{"formula": "alpha-UO2(OH)2", "xc": "r²SCAN+rVV10", "CBM effective mass [m0]": 4.40}
{"formula": "NiRhF6", "sg": "Fm-3m", "xc": "r²SCAN+U", "E_hull [meV per atom]": 74, "ρ_calc [g/cm³]": 3.88}